Computed values

LAK on r2SCAN geometries gives an H atom (neighbours Zn at 1.68 Å (which has 3 O), Ga at 1.71 Å (4 O); nearest O at 2.50 and 2.58 Å) at interstitial H (charge -1; as H on metal; nearest metals Zn at 1.7 Å, Ga at 1.7 Å, Zn at 2.7 Å, Ga at 3.2 Å and Ga at 3.2 Å) in InGaZnO₄ with an amorphous structure (remark: such values missed their lab check, which had only other elements; a learned potential made the glass; usually not the lowest form at this charge) a C_Q(²H) of 0.085 MHz and an asymmetry η_Q of the quadrupole coupling tensor of 0.15.